Computed values

Formula & Symmetry & Case & Theory & Remark & Result \\
\hline
TaNBr & P-3m1 & under biaxial strain of +3% in the (0001) plane & PBE+D3(BJ) & - & density of states within about 0.4 eV of the Fermi level 0.542 states/eV per atom; energy relative to the unstrained cell 30.55 meV/atom; mean in-plane stress, positive in tension 8.905 GPa \\
Sn3C2Ge & P6_3mc & under biaxial strain of +3% in the (11-20) plane & rSCAN & - & density of states within about 0.4 eV of the Fermi level 0.209 states/eV per atom \\
CuSn5O6 & P4mm & +2.4% biaxial strain in the (001) plane & rev-vdW-DF2 & - & density of states within about 0.4 eV of the Fermi level 0.160 states/eV per atom; energy relative to the unstrained cell 10.36 meV/atom; mean in-plane stress, positive in tension 3.997 GPa \\
AuAlSb4O12 & P2/m & under biaxial strain of +1.6% in the (010) plane & GGA-PBE & doubtful & density of states within about 0.4 eV of the Fermi level 0.104 states/eV per atom \\